Simulation summary

Compound	Space group	System	Theory	Remark	Result
MoN	P63/mmc	dilute Ti solute on Mo's site	DFT (r2SCAN)	-	solution energy referenced to the solute chemical potential at saturation -0.65 eV; solute relaxation volume -1.5 Å³ per solute atom
monoclinic MgTi2O10P2	P2_1/c	Mg_i defect	r²SCAN with HSE06 band edges	further charges may be stable	number of unpaired electrons (q = +2) 0.00; number of unpaired electrons (q = +1) 1
(101)-oriented tetragonal In4GeSb2Te surface	I-42m	terminated by half a layer of Te over In, from the bulk band edges	hybrid DFT (HSE06)	-	ionization potential 5.06 eV
Zn2TeSe	P3m1	Se on Zn's site, site 1b at 1/3 2/3 0.47, in the growth that favours it most	r²SCAN+rVV10 with HSE06 band edges	further charges may be stable	E_form (EF at midgap) 2.46 eV
cubic V2Gd2O7	Fd-3m	-	DFT (r2SCAN)	-	total magnetic moment per atom 0.82 μB/atom
hexagonal AlZnLa3S7	P6_3	La_Zn defect	r²SCAN with HSE06 band edges	-	spectral width of the emission at T = 300 K (h⁺ capture, initial q = 0) 0.49 eV
(110)-oriented A15 PtMo3 surface	Pm-3n	terminated by half a layer of Pt over Mo	DFT (r2SCAN)	-	out-of-plane displacement of outer platinum atoms (positive away from the slab centre) -0.28 angstrom
(001)-oriented orthorhombic ZnIr4B3 surface	Pmmm	terminated by half a layer of Zn over Ir, B and Ir	DFT (r2SCAN)	-	isotropic surface stress f (tensile positive) -0.2 N/m